First-principles data

compound, symmetry, case, theory, remark, result
wurtzite aluminium nitride, -, "gold incorporated on the aluminum sublattice, in its lowest form at each charge", DFT-r2SCAN, not checked against measurements, "double acceptor level (-/2-) above E_v 2.32 eV; d(E_T − E_V)/dp, -1/-2 level 8 meV/GPa; d(E_C − E_T)/dp, -1/-2 level 34 meV/GPa"
monoclinic ZrO2, P21/c, "N on O's site, on the 4e site with 3 Zr + 1 O neighbours at a mean 2.21 Å", G0W0 from r2SCAN + r2SCAN relaxation energies, an unsure finite-size correction; the carriers may be the host's own; a charge may not be stable; the host's gap may be too narrow; not converged with the cell's size; not checked against measurements, transition level (5+/4+) above E_v 0.36 eV
c-elemental silicon, -, substitutional cerium dopant, r2SCAN with HSE06 band edges, not converged with the cell's size; less sure for a partly filled d or f shell; a charge may not be stable; not checked against measurements, donor level (+/0) above E_v 0.66 eV; donor level (+/0) below E_c 0.48 eV; acceptor level (0/-) above E_v 0.79 eV; acceptor level (0/-) below E_c 0.35 eV
alpha-trisilicon tetranitride, "P31c, No. 159", "palladium incorporated on the silicon sublattice, on the 6c site with 4 N neighbours at a mean 1.74 Å", DD-RSH-CAM, less sure for a partly filled d or f shell; a charge may not be stable; the carriers may be the host's own, double donor level (2+/+) above E_v 0.14 eV; double donor level (2+/+) below E_c 7.11 eV
cubic indium sesquioxide, -, "aluminum incorporated on the indium sublattice, on the In site with 6 O neighbours at a mean 2.19 Å, net spin 1 μB at charge +1 and 0 μB at charge 0, in a metastable form at charge 0", DFT-r2SCAN, this method missed its lab check, donor level (+/0) above E_v 0.02 eV; donor level (+/0) below E_c 1.65 eV
Sb_S point defect in suspended monolayer 1T-HfS₂, -, -, rev-vdW-DF2, such values missed their lab check, acceptor level (0/-) above E_v 0.88 eV; acceptor level (0/-) below E_c 0.34 eV; (0/-1) transition level referenced to vacuum -5.64 eV
vacancy on the S site of free-standing puckered single-layer SnS, -, -, rev-vdW-DF2, such values missed their lab check, acceptor level (0/-) above E_v 1.50 eV; acceptor level (0/-) below E_c 0.01 eV; (0/-1) transition level referenced to vacuum -3.29 eV
interstitially incorporated Sr in amorphous Al₂O₃, -, mean over cells' lowest sites, HSE06 on r2SCAN geometries, "not checked against measurements; a learned potential made the glass; charge or spin leaves the guest in some cells; a charge between them is left out, as it didn't stay on the guest", transition level (2+/0) above E_v 4.66 eV
B3 aluminium arsenide, -, tantalum incorporated on the aluminum sublattice, r2SCAN with HSE06 band edges, "spin-orbit coupling matters here, and is left out; less sure for a partly filled d or f shell", double donor level (2+/+) above E_v 0.56 eV; double donor level (2+/+) below E_c 1.53 eV; donor level (+/0) above E_v 1.07 eV; donor level (+/0) below E_c 1.02 eV
c-boron nitride, -, ruthenium in an interstitial position, DFT-HSE06, a lower state may be missing; not converged with the cell's size; less sure for a partly filled d or f shell; the host's gap may be too narrow; this method missed its lab check, acceptor level (0/-) above E_v 4.64 eV; acceptor level (0/-) below E_c 1.15 eV; double acceptor level (-/2-) above E_v 5.29 eV; double acceptor level (-/2-) below E_c 0.50 eV
2H-molybdenum(IV) selenide, -, tin incorporated on the molybdenum sublattice, DD-RSH-CAM, -, acceptor level (0/-) above E_v 0.50 eV; acceptor level (0/-) below E_c 0.88 eV; double acceptor level (-/2-) above E_v 0.97 eV; double acceptor level (-/2-) below E_c 0.42 eV
disilicon dinitride oxide (Si₂ON₂), "Cmc2₁, No. 36", titanium in an interstitial position, DD-RSH-CAM, a lower state may be missing; less sure for a partly filled d or f shell; the host's gap may be too wide; the guest may have taken a host atom's site; this method missed its lab check, double acceptor level (-/2-) above E_v 6.39 eV; double acceptor level (-/2-) below E_c 1.72 eV
free-standing 1T-PtSe₂ monolayer with an Se interstitial inside the layer, -, -, rev-vdW-DF2, the same atoms are lower as another defect; such values missed their lab check, double donor level (2+/+) above E_v -0.66 eV; double donor level (2+/+) below E_c 1.96 eV; (+2/+1) transition level referenced to vacuum -6.52 eV; donor level (+/0) above E_v 0.08 eV; donor level (+/0) below E_c 1.22 eV; (+1/0) transition level referenced to vacuum -5.78 eV
CaF2, Fm-3m, interstitial H, DD-RSH-CAM, the host's gap may be too wide; this method missed its lab check, transition level (+/-) above E_v 8.91 eV; transition level (+/-) below E_c 4.43 eV
wurtzite gallium(III) nitride, "P6₃mc, No. 186", "gallium vacancy defect paired with arsenic incorporated on the nitrogen sublattice, net spin 0 μB at charge -1 and 1 μB at charge -2", HISS, the same atoms are lower as another defect; one charge is never the lowest (negative U); this method missed its lab check, double acceptor level (-/2-) above E_v 2.69 eV; double acceptor level (-/2-) below E_c 1.36 eV
o-hafnium dioxide, "Pca2₁, No. 29", arsenic in an interstitial position, DFT-HSE06, a lower state may be missing; the guest may have taken a host atom's site; the host's gap may be too narrow; this method missed its lab check, transition level (-/3-) above E_v 4.03 eV; transition level (-/3-) below E_c 2.04 eV
cuprite dicopper oxide, -, ruthenium in an interstitial position, DFT-HSE06, "a lower state may be missing; the guest may have taken a host atom's site; spin-orbit coupling matters here, and is left out; less sure for a partly filled d or f shell; this method missed its lab check", donor level (+/0) above E_v 0.99 eV; donor level (+/0) below E_c 1.04 eV
3C-SiC, F-43m, interstitial Ta, r2SCAN with HSE06 band edges, "a lower state may be missing; spin-orbit coupling matters here, and is left out; less sure for a partly filled d or f shell; an unsure finite-size correction", triple donor level (3+/2+) above E_v 1.21 eV; triple donor level (3+/2+) below E_c 1.02 eV
vanadium-for-molybdenum substitution paired with an adjacent hydrogen adatom in free-standing 2H-phase monolayer MoTe₂, -, -, DFT-HSE06, the defect holds the carrier little better than the perfect sheet does; the same atoms are lower as another defect; such values missed their lab check, double acceptor level (-/2-) above E_v 1.81 eV; double acceptor level (-/2-) below E_c -0.24 eV; (-1/-2) transition level referenced to vacuum -3.41 eV
ordered PbZr₀.₅Ti₀.₅O₃, "R3m, No. 160", "cerium incorporated on the lead sublattice, on the 3a site with 9 O neighbours at a mean 2.77 Å", DFT-HSE06, less sure for a partly filled d or f shell; the host's gap is unsure; not checked against measurements, double donor level (2+/+) above E_v 1.10 eV; double donor level (2+/+) below E_c 2.83 eV; donor level (+/0) above E_v 3.20 eV; donor level (+/0) below E_c 0.73 eV
ScAl7N8, Cm, "As on Al's site, an ordered alloy, on the 2a site with 4 N neighbours at a mean 1.91 Å", DD-RSH-CAM, -, transition level (2+/0) above E_v 3.61 eV; transition level (2+/0) below E_c 2.41 eV; transition level (0/2-) above E_v 4.78 eV; transition level (0/2-) below E_c 1.23 eV
CuAu-ordered Ga₀.₅Al₀.₅As, -, "lithium incorporated on the gallium sublattice, an ordered alloy", r2SCAN with HSE06 band edges, -, double acceptor level (-/2-) above E_v 0.40 eV; double acceptor level (-/2-) below E_c 1.45 eV
alpha-quartz silicon dioxide, "P3₂21, No. 154", "oxygen vacancy defect, net spin 0 μB at charge +2 and 1 μB at charge +1", DFT-r2SCAN, one charge is never the lowest (negative U); this method missed its lab check, double donor level (2+/+) above E_v 2.34 eV; double donor level (2+/+) below E_c 4.27 eV
zinc-blende Ge₀.₅Si₀.₅, -, copper incorporated on the germanium sublattice, DFT-HSE06, less sure for a partly filled d or f shell; this method missed its lab check, double acceptor level (-/2-) above E_v 0.66 eV; double acceptor level (-/2-) below E_c 0.43 eV